Mg-doped Σ9 (114)[1-10] symmetric tilt grain boundary in bcc W, substitutional at W site, 1.17 solute atoms/nm² by LAK + Landauer transport (remark: the same calculation in r2SCAN missed its lab check on pure metals' clean boundaries; may not be converged) → RA_doped − RA_clean 0.090 fΩ m², resistance-area product 1.64 fΩ m², mean probability of electron backscattering at the interface 55.6 %, ballistic Landauer conductance per unit area 0.3400 ×10¹⁵ S/m²
Zn-doped Σ3 (111)[1-10] coherent twin grain boundary of fcc Ir, substitutional at Ir site, 3.12 solute atoms/nm² by PBEsol + Landauer transport (remark: the same calculation in r2SCAN missed its lab check on pure metals' clean boundaries; may not be converged) → RA_doped − RA_clean 0.253 fΩ m², resistance-area product 0.349 fΩ m², mean probability of electron backscattering at the interface 40.0 %, ballistic Landauer conductance per unit area 1.147 ×10¹⁵ S/m²